Calculated properties

crystal; space group; system; functional; remark; result
antipolar orthorhombic (Pbca) HfO2 with Gd on 12.5% of the cation sites, Ce on 6.25% of the cation sites and compensating vacancies on 3.12% of the O sites; -; stress-free, one quasi-random Hf26Gd4Ce2O62 cell; HSE06 on r²SCAN+rVV10 geometries; "not checked against measurements; the polar phase is strongly distorted"; energy relative to the polar Pca21 phase 0.0 meV per formula unit
SiOH(ads) on Mo3Si(110) with Si termination; -; -; rev-vdW-DF2; -; "net Bader charge on the adsorbate -0.10 e; work function change on adsorption (one adsorbate per 1.35 nm²) -0.10 eV; highest harmonic wavenumber of the adsorbate 3697 cm-1"
hafnon (hafnium silicate); -; vacant silicon site, total magnetic moment 1 μB for q = -3 and 0 μB for q = -4, metastable configuration at q = -4; HISS; "one charge is never the lowest (negative U); such values missed their lab check"; "emission width at 0 K (electron capture at charge -3) 0.59 eV; emission width at 0 K (hole capture at charge -4) 0.57 eV"
a single Mo adatom on W(110) with Pd in a quarter of its top layer; -; -; r²SCAN+rVV10; the added element's arrangement is assumed; energy change on exchange with a surface atom -1.739 eV
C; Fd-3m; interstitial P; DD-RSH-CAM; "the guest may have taken a host atom's site; this charge state isn't settled"; distance from the P atom to its nearest neighbour, C (charge +2) 1.69 Å
OH-terminated β-Ga2O3(010) (5.8 terminal and 5.8 bridging groups per nm²) after exchange of 8.7 OH groups per nm² for chlorine; -; cell area 1.37 nm²; r²SCAN+rVV10; a rebuilt layer, which a real surface needn't reach; "mean Bader charge before the modification (lifted surface Ga bonded to 4 Cl of the added atoms) 1.95 e; mean Bader charge after the modification (lifted surface Ga bonded to 4 Cl of the added atoms) 1.66 e"
Ni5Al3; Cmmm; interstitial Ni, with the a axis shorter than b; PBEsol; the same calculation in r2SCAN missed its lab check on diffusion in compounds; activation energy of diffusion, formation plus migration (along c, stoichiometric crystal at 300 °C) 4.14 eV
palladium (Pd); Fm-3m; H_{i} diffusion, highest-energy TS for 3D migration, H neighbors: 3 Pd; r2SCAN; "run without spin, though r2SCAN would give the crystal moments; rough, from a coarse k-mesh"; relaxation volume 4.0 Å³
baddeleyite-type hafnium oxide; -; substitutional scandium impurity at the hafnium site, net spin moment: 1 μB for charge 0, 0 μB for charge -1; HSE06; "the same atoms are lower as another defect; the host also self-traps holes; from an extrapolated curve; such barriers missed their lab check, and real ones can be far lower"; "classical capture barrier from the configuration-coordinate curves (hole capture at charge -1) 0.06 eV; Marcus capture barrier (hole capture at charge -1) 0.07 eV"
CHF3 adsorbed on Si(100)-(2×1), with one H on each dimer atom; -; coverage 0.85 per nm², intact; r²SCAN+rVV10; -; "net Bader charge on the adsorbate -0.04 e; vacuum level shift on adsorption 0.00 eV"
the gas-phase reaction BMe2(NEtMe) → BMe2 + NEtMe; -; -; ωB97M-V//PBE0-D3(BJ); not checked against measurements; "bond dissociation enthalpy at 298 K 517.4 kJ/mol; Gibbs energy of reaction at 298 K and 1 bar 458 kJ/mol; Gibbs energy of reaction at 500 K and 1 bar 416 kJ/mol; Gibbs energy of reaction at 700 K and 1 bar 375 kJ/mol"
aqueous conversion of [Hf(NH3)(OH)2(H2O)5]²⁺ (dodecahedral, singlet) to [Hf(NH3)(OH)2(H2O)3]²⁺ (octahedral, singlet); -; balanced with H2O(l); PBE0-D3(BJ)/SMD//B3LYP-D4 with no outer waters; not checked against measurements; standard Gibbs energy change at 25 °C -19.2 kJ/mol
aqueous conversion of [Co(C3H4N2)(OH)(H2O)4]⁺ (octahedral, quartet, ligand bound by 1 ring N, protonated at ring N) to [Co(C3H4N2)(OH)(H2O)3]⁺ (trigonal bipyramidal, quartet, ligand bound by 1 ring N, protonated at ring N); -; "balanced by liquid water; ligand, in any protonation state: imidazole"; r²SCAN-D4/SMD//B3LYP-D4 with no outer waters; not checked against measurements; standard Gibbs energy change at 25 °C 3.8 kJ/mol
originally bare (10-10) face of wurtzite-type ZnO after uptake of 8.9 HF molecules per square nanometer; -; cell area 1.34 nm²; r²SCAN+rVV10; a rebuilt layer, which a real surface needn't reach; shift of the vacuum level from the unmodified surface (against the potential deep in the slab) 0.61 eV
a Si dangling bond (backed by three N) with Sb in place of the Si near the interface of SiO2 on Si3N4; -; 2.0 Å into the amorphous Si3N4 from interface 1; r2SCAN; "one site in one model; one charge is only metastable; the glass itself may hold the carrier; the same calculation in HSE06 missed its lab check"; transition level above valence band of amorphous Si3N4 (0/-1) 3.63 eV
non-crystalline In–Ga–Zn oxide with [In]:[Ga]:[Zn] = 3:1:1; -; "O atom (bonded to 2 In and 1 Ga; 3.82 Å from the defect) at interstitial H (charge +1; as a hydroxyl; nearest metals Ga at 2.5 Å, Zn at 2.6 Å, In at 2.7 Å, In at 2.9 Å and In at 3.1 Å)"; LAK on r²SCAN geometries; "such values missed their lab check; a learned potential made the glass; the sign means little, as η is near 1"; quadrupole coupling C_Q of ¹⁷O -3.23 MHz
gaseous InH(NMe3); -; name: hydrido(trimethylamine)indium; ωB97M-V//ωB97X-D3(BJ); "not checked against measurements; the ion is at best metastable; a dipole-bound anion wouldn't show in this basis"; adiabatic electron affinity (the anion is in loosely held pieces) -0.13 eV
water-induced Si–Ge bond scission in aqueous SiH2(GeH3)-GeH3 (a molecular model of SiGe); -; associative route in pure H₂O, 3 explicit waters in addition to the reactants; r²SCAN-D4/SMD//B3LYP-D4; "this method missed its lab check; ωB97M-V's barriers for Ge and SiGe are far above those from measured etch rates"; "Gibbs energy barrier at 25 °C (largest rise from the reactants or any minimum reached first) 108.4 kJ/mol; log10 of the Eyring rate per bond in s⁻¹ (25 °C, in pure water) -6.2"
IGZO (InGaZnO4); P2/m; substitutional nitrogen impurity at the oxygen site adjacent to a substitutional silicon impurity at the gallium site, row-type Ga/Zn arrangement, net charge: +1, defect symmetry: C1; RPBE at r²SCAN's lattice; -; "mean distance from Si to 3 O neighbours (for the defect's Si) 1.693 Å; bond length N-Si (at the defect) 1.758 Å"
amorphous In-Ga-Zn oxide (In:Ga:Zn = 2:1:2); -; "Ga atom (bonded to 4 O; 3.35 Å from the defect) at interstitial H (charge -1; as H on metal; nearest metals Zn at 1.6 Å, Zn at 1.7 Å, Ga at 2.8 Å, Zn at 3.3 Å and Ga at 3.3 Å)"; r2SCAN; "not checked against measurements; a learned potential made the glass; usually not the lowest form at this charge; without the cell's charged background, about 0.2 eV higher per unit of positive charge; with the core hole its sign may differ"; "initial-state Ga 1s binding-energy shift (relative to its element's mean in the defect-free film) -0.07 eV; initial-state Ga 1s binding-energy shift (relative to the same atom without the defect) 0.02 eV"
clean Si0.5Ge0.5(100)-p(2×2) with buckled dimers; -; reaction PCl3 → PCl2* + Cl*, surface cell area 1.22 nm², p = 10 Pa; transition-state theory on r²SCAN+rVV10; "this method missed its lab check on sticking probabilities; an upper limit; no saddle was found; one random arrangement of the alloy"; "log10 of the net rate per site in s⁻¹, ignoring competing reactions (150 °C) 4.3; log10 of the net rate per site in s⁻¹, ignoring competing reactions (250 °C) 4.3; log10 of the net rate per site in s⁻¹, ignoring competing reactions (350 °C) 4.3; log10 of the net rate per site in s⁻¹, ignoring competing reactions (450 °C) 4.2"
alpha-quartz silica; P3221; substitutional carbon impurity at the silicon site adjacent to a substitutional fluorine impurity at the oxygen site, charge 0, spin 1/2, about C1 symmetry, nucleus: Si with 4 O at 1.61 to 1.64 Å, 2.67 Å from the atom with the most spin; DD-PBE0 on HSE06 geometries; the isotropic part lacks core polarization; "isotropic ²⁹Si hyperfine coupling a -14.9 MHz; axial ²⁹Si hyperfine coupling b (A∥ = a + 2b) -1.95 MHz"
amorphous Ga-Zn oxide (Ga:Zn = 5:1); -; "Zn atom (bonded to 3 O; to 4 O without the defect; 3.40 Å from the defect) at an O vacancy holding two H (charge 0; as two H on metals; the missing O was bonded to 3 Ga; nearest metals Ga at 1.6 Å, Ga at 2.0 Å, Ga at 2.1 Å, Ga at 3.5 Å and Ga at 3.5 Å)"; HSE06 on r²SCAN geometries; "such values missed their lab check; a learned potential made the glass"; quadrupole coupling C_Q of ⁶⁷Zn 46.8 MHz
gas-phase reaction SnCl(NH2)3 → Sn(NH2)3 + Cl; -; -; CCSD(T)//PBE0-D3(BJ); -; bond dissociation enthalpy at 298 K 379.3 kJ/mol
dissociation of Ti(CH3CH(CH2)CH3)Br3* into Ti(CH3C(CH2)CH3)Br3* and H* on Al-terminated Al3Ti(110); -; -; harmonic transition-state theory on RPBE//rev-vdW-DF2; further bonds break past the saddle; "log10 of the forward rate constant in s⁻¹ (200 °C) 6.1; log10 of the forward rate constant in s⁻¹ (300 °C) 7.3; log10 of the forward rate constant in s⁻¹ (400 °C) 8.2; log10 of the backward rate constant in s⁻¹ (300 °C, per site at unit coverages) 12.6"
amorphous Al2O3 with F (rearranged, 3.6 HF adsorbed per nm²); -; removal of one surface atom as AlF3(g), cell area 1.11 nm²; r²SCAN+rVV10; "not checked against measurements; a rebuilt layer, which a real surface needn't reach; an upper bound; one patch of a glass that a learned potential made"; removal energy (at the easiest site found, with any ligands taken from the surface) 3.75 eV
hydroxylated cubic bixbyite In2O3(111) with 3.4 bridging OH groups per nm²; -; reaction O-H* + HfCl4 → O-HfCl3* + HCl (first ligand exchange), surface supercell of 1.78 nm²; transition-state theory on rev-vdW-DF2//r²SCAN+rVV10; "r2SCAN+rVV10 missed its lab check on barriers; the products lie above the transition state; the saddle may be that of another motion"; "log10 of the rate constant of crossing the barrier in s⁻¹ (from the adsorbed state, 100 °C) -2.1; log10 of the rate constant of crossing the barrier in s⁻¹ (from the adsorbed state, 200 °C) 1.3; log10 of the rate constant of crossing the barrier in s⁻¹ (from the adsorbed state, 300 °C) 3.5; log10 of the rate constant of crossing the barrier in s⁻¹ (from the adsorbed state, 400 °C) 5.0"
SiCl4/t-WSi2(112) (Si-terminated); -; -; rev-vdW-DF2; this method missed its lab check on binding energies; "harmonic free energy of adsorption at 10 Pa (200 °C) 0.76 eV; harmonic free energy of adsorption at 10 Pa (300 °C) 0.99 eV; harmonic free energy of adsorption at 10 Pa (400 °C) 1.22 eV"
non-crystalline In–Ga–Zn oxide with [In]:[Ga]:[Zn] = 2:1:1; -; "O atom (bonded to 2 In and 1 Ga; 2.98 Å from the defect) at an O vacancy holding one H (charge -1; as H on metal; the missing O was bonded to 3 In and 1 Zn; nearest metals Zn at 1.8 Å, In at 2.2 Å, In at 2.7 Å, In at 2.8 Å and In at 3.4 Å)"; LAK on r²SCAN geometries; "such values missed their lab check; a learned potential made the glass; it may ionize in a larger cell; metals trap two of the electrons, and in HSE06 such forms are almost never as stable as charge +1"; quadrupole coupling C_Q of ¹⁷O 4.50 MHz
B3 aluminum phosphide; -; substitutional indium impurity at the aluminum site; r2SCAN; -; "distance from the In atom to its nearest neighbour, P (charge 0) 2.49 Å; displacement of the In atom from the lattice site (charge 0) 0.04 Å"
phosphosilicate glass with one P to eight Si (modelled as Si32P4O74); -; one NH3 molecule, at one cell's bottleneck, in a ring of 11 Si, 1 P and 12 O atoms, centred 1.79 Å from the nearest atom of the undisturbed glass, closest contact N to Si 1.94 Å; r²SCAN+rVV10; the glass is a bond-switching model; "length of the hop over the barrier 3.5 Å; largest net move of an atom of the glass in the hop over the barrier 0.4 Å; barrier of that single hop from its shallower side (at coarser settings) 0.37 eV; barrier of that single hop from its deeper side (at coarser settings) 0.74 eV"
reaction CH3N(CH2)CH2C(CH2)O* + O* → CH2N(CH2)CH2C(CH2)O* + OH* on the Cu(111) surface; -; -; harmonic transition-state theory on rev-vdW-DF2; this method missed its lab check on barriers; "log10 of the forward rate constant in s⁻¹ (200 °C, per site at unit coverages) 8.2; log10 of the forward rate constant in s⁻¹ (300 °C, per site at unit coverages) 9.2; log10 of the forward rate constant in s⁻¹ (400 °C, per site at unit coverages) 10.0; log10 of the backward rate constant in s⁻¹ (300 °C, per site at unit coverages) 8.9"